First-principles data

We ran r2SCAN meta-GGA on Ga substituting for Zn in Mg2HgZnTe4 (P-4m2) (1 in 4) and found that its computed highest occupied to lowest unoccupied eigenvalue gap is 0.000 eV.

We ran GGA-PBEsol on a (100)-oriented surface of tetragonal Ti2Pd2Ag (#127) (11.1 Å film) and found that its workfunction is 3.93 eV.

We ran DFT-LDA on a free-standing 2D crystal of trigonal As2Se3 (#164) (2 layers) and found that its electron band mass is 0.09 m_0.

When a neutral O interstitial in Mg2Pt6B (P4/mmm) (36-atom cell, from the pure elements) is calculated with SCAN+rVV10 (remark: doubtful: it includes the strain energy of another functional's geometry), the formation energy is -0.64 eV.

We ran r²SCAN+SOC on B2 VRu and found that its N(E) within ~0.2 eV of EF is 1.556 states/eV per atom and its average band velocity magnitude at EF is 3.159 10⁵ m/s.

We ran HSE06 hybrid DFT on tetragonal Ba2Cu4GeSb3 (#115) and found that its N(E) within ~0.4 eV of EF is 0.283 states/eV per atom.

We ran LDA (VWN) on rhombohedral Ca2Pd3Au (#166) and found that its N(E) within ~0.4 eV of EF is 0.458 states/eV per atom.

When a substitutional Se impurity at the O site (next to 2 Al and 2 Mg) in CaTi2O4-type MgAl2O4 (1 in 40) is calculated with r²SCAN+D3(BJ), the energy of substitution is 8.34 eV.

When a substitutional Re impurity at the Ge site in wurtz-stannite Ag2CdGeS4 (1 in 4) is calculated with GGA-PBEsol, the M_tot per cell is 1.074 Bohr magnetons and the maximum site-projected spin moment is 0.472 Bohr magnetons.

When monoclinic PbSn2HgTe4 (#10) is calculated with r2SCAN meta-GGA, the formation energy is -0.26 eV/atom.

We ran SG4 on a substitutional Sb impurity at the Te site in triclinic Sn3S3Se2Te (#1) (1 in 4) (remark: doubtful: it includes the strain energy of another functional's geometry) and found that its energy of substitution is 0.53 eV.

We ran HSE06 hybrid DFT on a substitutional Ga impurity at the Sn site in hexagonal Mg3RuPd2Sn3 (#189) (1 in 9) and found that its energy of substitution is -0.09 eV.